Computed values

BaSrHfTiO6 (P4/nmm); SevenNet-l3i5 (machine-learned potential); E_f: -3.23 eV/atom
ordered Mg0.75Zn0.25S (P4/mmm); PBE+D3; E_f: -1.32 eV/atom
Hf5SiN8 (F-43m); PET-OMAD-S (machine-learned potential); E_f: -1.59 eV/atom
HfWTi2O8 (Pm); GGA-PBE (remark: doubtful: it includes the strain energy of another functional's geometry); E_f: -2.78 eV/atom
K2AuInI6 (P4/mmm); WC (remark: doubtful: it includes the strain energy of another functional's geometry); E_f: -0.89 eV/atom
TiWSn6 (C2/m); GGA-PBE; E_f: 0.35 eV/atom
WMoO6 (P4mm); GGA-PBE; E_f: -2.04 eV/atom
ordered Sc0.75In0.25N (Cmmm); MACE-MPA-0+D3(BJ) (machine-learned potential); E_f: -1.56 eV/atom